Calculated properties

[r2SCAN] InRhMg2Ba [P4/mmm]: N(E_F) = 0.52 per eV per atom
[r2SCAN] Sc4Si3 [I-43d]: plasma energy = 0.85 eV, root mean square (RMS) electron velocity on the Fermi surface = 2.08 ×10⁵ m/s, ρλ = 180 ×10⁻¹⁶ Ω m²